We ran HSE06 ΔSCF on r2SCAN+rVV10 geometries on an O atom (in C2H6GaO3; bonded to 2 O) of the adsorbed product of the step O-GaMe2* + O3 → O-GaMe(CH2-OOOH)* (earlier: GaMe3 binds at O-H and loses Me as CH4) on low-cristobalite SiO2 (101) facet terminated by single silanols at 4.9/nm² (0.61 nm⁻² coverage) (remark: its lab check passed, but had no case like this; the product may have lower forms; less sure, as electrons probably drifted into a level that the hole pulls down) and found that its O 1s XPS peak position on a binding-energy scale zeroed at the adsorbate-free surface's vacuum level and calibrated with one measured line is 540.48 eV and its O 1s BE shift from the substrate signal is 2.52 eV.